formula; case; functional; largest fluorine–tungsten–nitrogen bond angle [deg]
gaseous WF5(NiPr2); name: (diisopropylamido)pentafluorotungsten; ωB97X-D3(BJ); 176